Ir7Co (Fm-3m, cubic), Al replacing Co (AlCo), 1 out of 4; DFT (r2SCAN); substitution energy -2.11 eV
Zr2TiSnTe8 (P2/m, monoclinic), As replacing Te (AsTe) (next to 1 Sn, 1 Ti and 1 Zr), 1 out of 16; PET-OMat-S (machine-learned potential) (remark: doubtful: it includes the strain energy of another functional's geometry); substitution energy 0.91 eV
La3Pt9ZnB2 (P-3m1, trigonal), C replacing B (CB), 1 out of 4; hybrid DFT (HSE06); substitution energy 2.26 eV
Y3Sc5N8 (C2/m, monoclinic), P replacing N (PN) (site 1 of 4), 1 out of 16; DFT (r2SCAN); substitution energy 2.93 eV
CoSe, Te replacing Se (TeSe) in a sheet, 1 out of 18; hybrid DFT (HSE06) (remark: doubtful: the cells may differ in a second way, such as a distortion that only some of them made, so their differences needn't come from the stated change); substitution energy 0.19 eV
beta′-Mg9Si5, Ni replacing Mg (NiMg) (11-fold site), 1 out of 18; LAK (remark: doubtful: it includes the strain energy of another functional's geometry); substitution energy 1.04 eV
AgAl (Fmm2, orthorhombic), Au replacing Ag (AuAg) (site 2 of 4), 1 out of 12; DFT (r2SCAN); substitution energy -0.70 eV
HfCuGe2 (P4/nmm, tetragonal), Ti replacing Hf (TiHf), 1 out of 8; DFT (PBEsol); substitution energy 0.32 eV
fcc Fe (Fm-3m, cubic), Au substitutional (AuFe), 1 out of 27; SevenNet-l3i5 (machine-learned potential); substitution energy 0.47 eV
orthorhombic CaTiO3, Ba replacing Ca (BaCa), 1 out of 8; hybrid DFT (HSE06) (remark: doubtful: it includes the strain energy of another functional's geometry); substitution energy 0.96 eV
Sc4C3 (I-43d, cubic), Ta replacing Sc (TaSc), 1 out of 16; DFT (r2SCAN) (remark: doubtful); substitution energy 1.24 eV
AlB2-type MnB2 (P6/mmm, hexagonal), Mg replacing Mn (MgMn), 1 out of 8; DFT (PBEsol); substitution energy 1.28 eV
Ba6Ni5O15 (R32), As substituting for Ni (site 2 of 3), 1 in 5; hybrid DFT (HSE06) (remark: doubtful: it includes the strain energy of another functional's geometry); substitution energy -2.78 eV
Na2MgC2O6 (R-3), B substituting for C, 1 in 8; DFT (r2SCAN); substitution energy -0.77 eV
Ca3SiO (Imma), P substituting for O, 1 in 6; r²SCAN+D4; substitution energy 6.34 eV
LiIO3 (P3, trigonal), Cd replacing Li (CdLi), 1 out of 6; r²SCAN+rVV10 (remark: doubtful: it includes the strain energy of another functional's geometry); substitution energy 4.09 eV
A15 Mo3Ge, In replacing Ge (InGe), 1 out of 8; rev-vdW-DF2 (remark: doubtful: it includes the strain energy of another functional's geometry); substitution energy 1.29 eV
Ti5Ta3C4 (R3m, rhombohedral), Hf replacing Ti (HfTi) (site 1 of 3), 1 out of 20; r²SCAN+SOC; substitution energy 0.18 eV
PtPdSi (Pm), Ge substituting for Si (site 3 of 3), 1 in 12; OFR2 (remark: doubtful: it includes the strain energy of another functional's geometry); substitution energy 0.80 eV
ilmenite NiTiO3, Si replacing Ti (SiTi), 1 out of 8; r²SCAN+rVV10 (remark: not the ground state); substitution energy 1.99 eV
CsLi2BaBr5 (P4/mmm, tetragonal), Se replacing Br (SeBr) (6-fold site), 1 out of 20; hybrid DFT (HSE06) (remark: doubtful: it includes the strain energy of another functional's geometry); substitution energy 3.09 eV
LaIr3Ni2 (P6/mmm, hexagonal), Pd replacing Ni (PdNi), 1 out of 12; DFT (PBEsol); substitution energy 0.26 eV
Hf3Zr2Se7Te3 (P3m1, trigonal), I replacing Se (ISe) (site 6 of 7), 1 out of 21; rVV10; substitution energy 0.29 eV
Zr5NbC5 (C2/m), Hf substituting for Zr (site 1 of 3), 1 in 15; r²SCAN+D3(BJ)-ATM (remark: doubtful: it includes the strain energy of another functional's geometry); substitution energy -0.04 eV